1. Hf5ZrRu6 (Cmmm): DFT-r2SCAN mean Bader charge (Hf) 1.57 e, mean Bader charge (Zr) 1.58 e, mean Bader charge (Ru) -1.58 e
2. Ta3SiTe6 (Pnma): r2SCAN+rVV10 mean Bader charge (Ta) 1.20 e, mean Bader charge (Si) -0.08 e, mean Bader charge (Te) -0.59 e
3. Ta4CN3 (Pm-3m): DFT-r2SCAN mean Bader charge (Ta) 1.97 e, mean Bader charge (C) -2.12 e, mean Bader charge (N) -1.92 e
4. Y3Fe7Ga2 (R-3m): DFT-r2SCAN mean Bader charge (Y) 1.51 e, mean Bader charge (Fe) -0.50 e, mean Bader charge (Ga) -0.52 e
5. CsC2N2I3 (Pmmn): r2SCAN+rVV10 mean Bader charge (Cs) 0.87 e, mean Bader charge (C) 0.77 e, mean Bader charge (N) -1.33 e, mean Bader charge (I) 0.09 e
6. Eu2Fe2Ge2C (C2/m): DFT-r2SCAN mean Bader charge (Eu) 1.38 e, mean Bader charge (Fe) 0.20 e, mean Bader charge (Ge) -0.90 e, mean Bader charge (C) -1.35 e
7. TiTa2Ir (Ama2): DFT-r2SCAN mean Bader charge (Ti) 1.22 e, mean Bader charge (Ta) 0.62 e, mean Bader charge (Ir) -2.46 e
8. PdAl3 (Pnma): DFT-r2SCAN mean Bader charge (Pd) -3.88 e, mean Bader charge (Al) 1.29 e